Computed values

[r2SCAN] CeO2 in Fm-3m, #225, cleavage fracture on (110) planes, fluorite-type structure, cut between atomic planes 1.92 Å apart, with Ce and O outermost on both sides: traction (at a rigid opening of 1.05 Å) = 14.9 GPa, traction (at a rigid opening of 1.4 Å) = 10.4 GPa, traction (at a rigid opening of 1.9 Å) = 5.67 GPa, traction (at a rigid opening of 2.6 Å) = 2.29 GPa, traction (at a rigid opening of 3.6 Å) = 0.54 GPa
[r2SCAN] VC in Fm-3m, #225, cleavage fracture on (100) planes, cut between atomic planes 2.07 Å apart, with V and C outermost on both sides: traction (at a rigid opening of 1.05 Å) = 14.9 GPa, traction (at a rigid opening of 1.4 Å) = 8.67 GPa, traction (at a rigid opening of 1.9 Å) = 4.22 GPa, traction (at a rigid opening of 2.6 Å) = 1.70 GPa, traction (at a rigid opening of 3.6 Å) = 0.36 GPa
[r2SCAN] Ru in P6_3/mmc, #194, decohesion at a (0001) layer of chromium atoms substituting for ruthenium, 3.95 Cr per nm² or 1 per 4 primitive cells of the plane, neutral cell, cut between atomic planes 2.13 Å apart (remark: r2SCAN probably overstates the clean faces' magnetism): traction (at a rigid opening of 2.2 Å) = 7.74 GPa
[r²SCAN+rVV10] C in P63/mmc, cleavage on the (11-20) plane, graphitic structure, cut between atomic planes 1.23 Å apart: traction (at a rigid opening of 1.05 Å) = 82.2 GPa, traction (at a rigid opening of 1.4 Å) = 30.5 GPa, traction (at a rigid opening of 1.9 Å) = 4.34 GPa, traction (at a rigid opening of 2.6 Å) = 1.49 GPa, traction (at a rigid opening of 3.6 Å) = 0.62 GPa